hafnia (No. 29), substitutional Rh on the Hf site (RhHf) by DD-RSH-CAM (remark: further charges may be stable) => transition level ε(−2/−1) measured from the VBM 4.10 eV, transition level ε(−2/−1) measured down from the CBM 3.09 eV, transition level ε(−3/−2) measured from the VBM 5.12 eV, transition level ε(−3/−2) measured down from the CBM 2.07 eV
Cd2Ge2As3P (C2), Ge on Cd's site by HSE06 (remark: further charges may be stable) => transition level ε(+1/+2) measured from the VBM 0.65 eV, transition level ε(+1/+2) measured down from the CBM 0.16 eV, transition level ε(0/+1) measured from the VBM 0.77 eV, transition level ε(0/+1) measured down from the CBM 0.04 eV
ordered In₀.₂Al₀.₈Sb (No. 44), native Sb interstitial (Sbᵢ) by r²SCAN+rVV10 with HSE06 band edges (remark: further charges may be stable) => transition level ε(−1/+1) measured from the VBM 0.70 eV, transition level ε(−1/+1) measured down from the CBM 0.90 eV
ordered Mg₀.₇₅Cd₀.₂₅Te (No. 115), substitutional Co on the Mg site (CoMg), site 2f at 0.5 0.5 0.25 by r²SCAN+rVV10 with HSE06 band edges => transition level ε(0/+1) measured from the VBM 0.04 eV, transition level ε(0/+1) measured down from the CBM 2.73 eV, transition level ε(−1/0) measured from the VBM 2.07 eV, transition level ε(−1/0) measured down from the CBM 0.70 eV
TaI₂Cl₂ (No. 71), substitutional O on the Cl site (OCl) by HSE06 => transition level ε(0/+1) measured from the VBM 0.42 eV, transition level ε(0/+1) measured down from the CBM 1.58 eV, transition level ε(−1/0) measured from the VBM 1.16 eV, transition level ε(−1/0) measured down from the CBM 0.84 eV
ordered In₀.₈₇₅Al₀.₁₂₅P (No. 216), substitutional Sn on the In site (SnIn), site 4a at 0 0 0 by HSE06 => transition level ε(0/+1) measured from the VBM 1.69 eV, transition level ε(0/+1) measured down from the CBM 0.01 eV
AgInS₂O₈ (No. 12), antisite Ag on the In sublattice (AgIn) by r²SCAN with HSE06 band edges (remark: further charges may be stable) => transition level ε(−2/−1) measured from the VBM 2.81 eV, transition level ε(−2/−1) measured down from the CBM 1.50 eV
θ-aluminum oxide (No. 12), O-site vacancy (VO), site 4i at 0.16 0 0.61 by HSE06 (remark: further charges may be stable) => transition level ε(0/+2) measured from the VBM 3.47 eV, transition level ε(0/+2) measured down from the CBM 3.11 eV
ordered Mg₀.₂Cd₀.₈Te (No. 160), Te-site vacancy (VTe), site 3a at 0 0 0.55 by r²SCAN+rVV10 with HSE06 band edges (remark: further charges may be stable) => transition level ε(0/+2) measured from the VBM 0.76 eV, transition level ε(0/+2) measured down from the CBM 1.02 eV, transition level ε(−2/0) measured from the VBM 1.57 eV, transition level ε(−2/0) measured down from the CBM 0.21 eV
fergusonite yttrium niobate, substitutional Zr on the Y site (ZrY) by r²SCAN with HSE06 band edges (remark: further charges may be stable) => transition level ε(0/+1) measured from the VBM 4.25 eV, transition level ε(0/+1) measured down from the CBM 0.99 eV
Pb3ZrTi2O9 (Cm), O vacancy, site 2a at 0.12 0 0.66 by HSE06 (remark: further charges may be stable) => transition level ε(0/+2) measured from the VBM 2.77 eV, transition level ε(0/+2) measured down from the CBM 0.62 eV
lithium azide (No. 12), H at an interstitial site (Hᵢ) by HSE06 => transition level ε(0/+1) measured from the VBM 2.17 eV, transition level ε(0/+1) measured down from the CBM 2.85 eV, transition level ε(−1/0) measured from the VBM 3.03 eV, transition level ε(−1/0) measured down from the CBM 1.99 eV
Pb₂B₂O₅ (No. 1), substitutional Tl on the Pb site (TlPb), site 1a at 0.57 0.95 0.86 by r²SCAN with HSE06 band edges => transition level ε(0/+1) measured from the VBM 0.78 eV, transition level ε(0/+1) measured down from the CBM 2.99 eV, transition level ε(−1/0) measured from the VBM 0.98 eV, transition level ε(−1/0) measured down from the CBM 2.79 eV
NbLi₄KO₅ (No. 2), antisite Nb on the Li sublattice (NbLi), site 2i at 0.39 0.66 0.11 by HSE06 => transition level ε(+3/+4) measured from the VBM 2.94 eV, transition level ε(+3/+4) measured down from the CBM 2.66 eV, transition level ε(+2/+3) measured from the VBM 3.40 eV, transition level ε(+2/+3) measured down from the CBM 2.19 eV, transition level ε(+1/+2) measured from the VBM 3.46 eV, transition level ε(+1/+2) measured down from the CBM 2.14 eV
SbP5O14 (Pnma), interstitial Li by r²SCAN with HSE06 band edges (remark: further charges may be stable) => transition level ε(0/+1) measured from the VBM 5.05 eV, transition level ε(0/+1) measured down from the CBM 1.27 eV
In₆PtGe₂O₉ (No. 225), native Ge interstitial (Geᵢ) by HSE06 (remark: further charges may be stable) => transition level ε(+2/+4) measured from the VBM 0.89 eV, transition level ε(+2/+4) measured down from the CBM 1.65 eV, transition level ε(0/+2) measured from the VBM 1.65 eV, transition level ε(0/+2) measured down from the CBM 0.89 eV